When an O atom (bonded to 1 In, 1 Ga and 1 Zn; 3.88 Å from the defect) at interstitial H (charge +1; as a hydroxyl; nearest metals Ga at 2.5 Å, Zn at 2.5 Å, Zn at 2.5 Å, Zn at 2.6 Å and Zn at 2.9 Å) in amorphous In-Ga-Zn-O (In:Ga:Zn = 1:1:4) is calculated with DFT (r2SCAN) (remark: such values missed their lab check; a learned potential made the glass), the ¹⁷O C_Q is 5.27 MHz and the EFG asymmetry parameter η is 0.53.
We ran LAK on r²SCAN geometries on an O atom (bonded to 3 In and 1 Zn; 2.77 Å from the defect) at interstitial H (charge +1; as a hydroxyl; nearest metals In at 2.6 Å, In at 2.8 Å, In at 2.8 Å, In at 3.0 Å and Ga at 3.1 Å) in amorphous In-Ga-Zn-O (In:Ga:Zn = 2:1:1) (remark: such values missed their lab check; a learned potential made the glass) and found that its ¹⁷O C_Q is 3.58 MHz.
When an O atom (bonded to 1 In, 1 Ga and 2 Zn; 2.89 Å from the defect) at interstitial H (charge +1; as a hydroxyl; nearest metals Zn at 2.2 Å, In at 2.6 Å, Ga at 2.7 Å, In at 2.8 Å and Ga at 2.9 Å) in amorphous InGaZnO4 is calculated with HSE06 on r²SCAN geometries (remark: such values missed their lab check; a learned potential made the glass), the ¹⁷O C_Q is 2.45 MHz.
When an O atom (bonded to 1 In, 1 Ga and 1 Zn; 3.85 Å from the defect) at interstitial H (charge -1; as a hydroxyl; nearest metals Zn at 2.5 Å, In at 2.5 Å, In at 2.5 Å, In at 2.7 Å and Zn at 2.9 Å) in amorphous In-Ga-Zn-O (In:Ga:Zn = 4:2:3) is calculated with LAK on r²SCAN geometries (remark: such values missed their lab check; a learned potential made the glass; it may ionize in a larger cell; metals trap two of the electrons, and in HSE06 such forms are almost never as stable as charge +1), the ¹⁷O C_Q is 2.80 MHz.
We ran HSE06 on r²SCAN geometries on an O atom (bonded to 2 Ga and 1 Zn; 3.40 Å from the defect) at an O vacancy holding one H (charge -1; as H on metal; the missing O was bonded to 1 Ga and 3 Zn; nearest metals Zn at 1.4 Å, Zn at 1.4 Å, Zn at 1.6 Å, Zn at 3.4 Å and Zn at 3.4 Å) in amorphous In-Ga-Zn oxide (In:Ga:Zn = 1:3:6) (remark: such values missed their lab check; a learned potential made the glass; metals trap two of the electrons, and in HSE06 such forms are almost never as stable as charge +1) and found that its ¹⁷O C_Q is 5.22 MHz.
We ran DFT (r2SCAN) on an O atom (bonded to 2 In, 1 Ga and 1 Zn; 2.99 Å from the defect) at an O vacancy holding one H (charge -1; as H on metal; the missing O was bonded to 2 In and 2 Zn; nearest metals Zn at 2.0 Å, In at 2.3 Å, In at 2.4 Å, Ga at 2.5 Å and Zn at 2.6 Å) in amorphous In-Ga-Zn-O (In:Ga:Zn = 3:1:1) (remark: such values missed their lab check; a learned potential made the glass; it may ionize in a larger cell; metals trap two of the electrons, and in HSE06 such forms are almost never as stable as charge +1) and found that its ¹⁷O C_Q is -1.79 MHz and its EFG asymmetry parameter η is 0.82.
We ran LAK on r²SCAN geometries on an O atom (bonded to 3 Ga; 2.42 Å from the defect) (the higher in coupling of 2 such) at an O vacancy holding one H (charge -1; as H on metal; the missing O was bonded to 3 Ga; nearest metals Ga at 1.3 Å, Ga at 1.8 Å, Ga at 2.5 Å, Ga at 3.0 Å and Ga at 3.1 Å) in amorphous-phase Ga2O3 (remark: such values missed their lab check; a learned potential made the glass; metals trap two of the electrons, and in HSE06 such forms are almost never as stable as charge +1) and found that its ¹⁷O C_Q is 5.48 MHz.
We ran HSE06 on r²SCAN geometries on an O atom (bonded to 4 In; 3.11 Å from the defect) at an O vacancy (charge 0; the missing O was bonded to 3 In; nearest metals In at 1.3 Å, In at 1.9 Å, In at 2.5 Å, In at 3.6 Å and In at 3.6 Å) in amorphous In-Ga-Zn-O (In:Ga:Zn = 10:1:1) (remark: such values missed their lab check; a learned potential made the glass; includes a lasting rearrangement of the glass) and found that its ¹⁷O C_Q is 2.14 MHz.